Computed values

* TiN (Fm-3m), O trapped at a vacancy of Ti: r2SCAN meta-GGA (remark: not checked against measurements) log₁₀ c_v for 50% O trapping at 100 °C (c_v in vacancies per host atom) -11.9, log₁₀ c_v for 50% O trapping at 400 °C (c_v in vacancies per host atom) -7.1, log₁₀ c_v for 50% O trapping at 800 °C (c_v in vacancies per host atom) -4.9
* Ta (Im-3m), O trapped at a vacancy: PBEsol on rescaled r2SCAN geometries (remark: not checked against measurements) log₁₀ c_v for 50% O trapping at 100 °C (c_v in vacancies per host atom) -14.2, log₁₀ c_v for 50% O trapping at 400 °C (c_v in vacancies per host atom) -8.0, log₁₀ c_v for 50% O trapping at 800 °C (c_v in vacancies per host atom) -5.1